Computed values

| Compound | Space group | Case | Theory | Remark | Result | observed |
|---|---|---|---|---|---|---|
| Nb2Ru2CN2 | Imm2 | - | HSE06 | - | density of states within about 0.2 eV of the Fermi energy 0.183 states/eV per atom | - |
| CsKLiSb | R3m | - | SCAN+rVV10 | - | theoretical lowest direct band-gap energy E_dir 0.623 eV | - |
| ordered Sn0.1Ge0.3Si0.6 | I-4m2 | -3% uniaxial strain along [110] | PET-MAD-S 1.6 (machine-learned potential) | - | strain energy 5.148 meV atom⁻¹; stress along the uniaxial loading direction (positive for tension) -2.439 GPa | - |
| TiVGe2Si2 | F222 | on the lattice of TiNbGe2Si2 | PBEsol | - | electrical resistivity at 300 K 21.4 micro-ohm cm | - |
| Mg2C3 | C2/m | - | optPBE-vdW | without LO-TO splitting | highest-frequency Γ mode without LO–TO splitting 1674 cm-1 | - |
| ordered Cd0.5Zn0.5S | P-4m2 | - | PBEsol | - | V/N 21.8 Å^3/atom | - |
| Mg3NBi | Pm-3m | - | PET-OMAD-S (machine-learned potential) | - | isotropic shear modulus μ (Hill approximation) 52.36 GPa; Hill Young's modulus EH 127.7 GPa; stiffness matrix element C11 125.5 GPa; stiffness matrix element C12 50.91 GPa; stiffness matrix element C44 65.76 GPa; VRH Poisson's ratio 0.219 | - |
| silicon carbide (SiC) | Imm2 | at 16 GPa | r2SCAN | - | lattice constant a 3.003 Å; cell parameter along the b axis 5.533 Å; lattice parameter c 5.052 Å; density 3.173 g/cm^3; average nearest-neighbor distance 1.712 Å; shortest Si nearest-neighbour distance 1.836 Å | SiC (phase not stated) at ambient pressure: density = 3211 kg/m³ (whisker) |
| Hf3N | P6_322 | - | PET-OMat-S (machine-learned potential) | - | B0 140 GPa | - |
| Ag2HgZrSTe3 | Cm | - | PET-OMAD-S (machine-learned potential) | - | V/N 30.1 Å^3/atom | - |
| Al2BP3 | P3m1 | -0.5% biaxial strain in the (0001) plane | r2SCAN | - | lattice constant a 3.635 Å; lattice parameter c 9.142 Å; density 2.503 g/cm^3; average nearest-neighbor distance 2.168 Å; shortest B nearest-neighbour distance 1.972 Å; longest center-to-vertex distance in the B coordination polyhedron 2.188 Å | - |
| Nb3IrPt2 | P4/mmm | - | MS0 | - | density of states within about 0.2 eV of the Fermi energy 0.622 states/eV per atom | - |